DFT results

When an In atom (with a share of the trapped electrons; neighbours O at 2.14, 2.16, 2.28 and 2.58 Å; nearest metal Zn at 2.55 Å; 3.28 Å from the defect) at interstitial H (charge -1; as a hydroxyl; nearest metals Zn at 2.5 Å, Ga at 2.6 Å, Ga at 2.6 Å, Zn at 2.7 Å and In at 3.0 Å) in amorphous InGaZnO4 is calculated with r²SCAN (remark: not checked against measurements; a learned potential made the glass; it may ionize in a larger cell; metals trap two of the electrons, and in HSE06 such forms are almost never as stable as charge +1; includes a lasting rearrangement of the glass; without the cell's charged background, about 0.2 eV higher per unit of positive charge; with the core hole its sign may differ), the initial-state In 1s binding-energy shift (relative to its element's mean in the defect-free film) is -0.01 eV and the initial-state In 1s binding-energy shift (relative to the same atom without the defect) is 0.14 eV.